Simulation summary

| Crystal | System | Method | Shortest interfacial Ir–Al bond, adsorbate Ir to surface Al [Å] | Shortest Ir(adsorbate)–Ir(surface) bond length [Å] | Shortest interfacial N–Ir bond, adsorbate N to surface Ir [Å] | Length of the longest C-N bond within the adsorbed species [Å] | Intra-adsorbate C–C bond length [Å] | r(Ir–N) within the adsorbate [Å] |
|---|---|---|---|---|---|---|---|---|
| Ir(Me-amd)(CO) adsorbed on Al/Ir-terminated IrAl(110) | Me-amd: N,N'-dimethylacetamidinate | rev-vdW-DF2 | 2.41 | 2.76 | 2.13 | 1.49 | 1.51 | 2.13 |